Calculated properties

At the LDA level, CdMn₂O₃ (space group C2/m) (no spin) (remark: doubtful: it includes the strain energy of another functional's geometry) shows an energy relative to the ferromagnetic start of 479.4 meV per Mn atom.
At the RPBE level, Mn2SSe (space group R-3m) (spins alternating (0001) planes) (remark: doubtful: it includes the strain energy of another functional's geometry) shows an energy relative to the ferromagnetic start of -159.0 meV per Mn atom.
At the PBE level, Mn₃InC (space group Pm-3m) (no spin) (remark: doubtful: it includes the strain energy of another functional's geometry) shows an energy relative to the ferromagnetic start of 210.9 meV per Mn atom.
At the r2SCAN level, Mn₂AgAl (space group P4/mmm) (spins alternating (001) planes) (remark: doubtful: it includes the strain energy of another functional's geometry) shows an energy relative to the ferromagnetic start of -29.89 meV per Mn atom.
At the PBE level, MnPtAs (space group P-62m) (no spin) shows an energy relative to the ferromagnetic start of 1177 meV per Mn atom.
According to PBE, L12 MnZn3 (space group Pm-3m) (no spin) has an energy relative to the ferromagnetic start of 555.9 meV per Mn atom.
According to PBEsol, NbMnB₂ (space group Amm2) (no spin) (remark: doubtful: it includes the strain energy of another functional's geometry) has an energy relative to the ferromagnetic start of 177.9 meV per Mn atom.
According to AM05, BaMn₂As₂ (space group I4/mmm) (spins alternating (100) planes) (remark: doubtful: it includes the strain energy of another functional's geometry) has an energy relative to the ferromagnetic start of -154.8 meV per Mn atom.
At the r2SCAN level, InScMn2O6 (space group P-3m1) (spins alternating (0001) planes) (remark: doubtful: it includes the strain energy of another functional's geometry) shows an energy relative to the ferromagnetic start of 2.09 meV per Mn atom.
According to WC, Mn₄InAlB₄ (space group Cmmm) (no spin) (remark: doubtful: it includes the strain energy of another functional's geometry) has an energy relative to the ferromagnetic start of 0.70 meV per Mn atom.
At the PBEsol level, C14 NbMn₂ (no spin) (remark: doubtful: it includes the strain energy of another functional's geometry) shows an energy relative to the ferromagnetic start of -1.13 meV per Mn atom.
At the r2SCAN level, MnSnTa₂O₈ (space group C2/m) (no spin) (remark: doubtful: it includes the strain energy of another functional's geometry) shows an energy relative to the ferromagnetic start of 3264 meV per Mn atom.
According to WC, CaMn₂Pb₂ (space group I4/mmm) (spins alternating (001) planes) (remark: doubtful: it includes the strain energy of another functional's geometry) has an energy relative to the ferromagnetic start of -22.43 meV per Mn atom.
According to r2SCAN, W2Mn3Si (space group P63/mmc) (spins alternating (0001) planes) (remark: doubtful: it includes the strain energy of another functional's geometry) has an energy relative to the ferromagnetic start of -17.99 meV per Mn atom.
At the PBEsol level, HfMn₆Sn₆ (space group P6/mmm) (no spin) shows an energy relative to the ferromagnetic start of 424.2 meV per Mn atom.
According to PBEsol, Y₂Mn₂O₇ (space group Fd-3m) (no spin) has an energy relative to the ferromagnetic start of 1207 meV per Mn atom.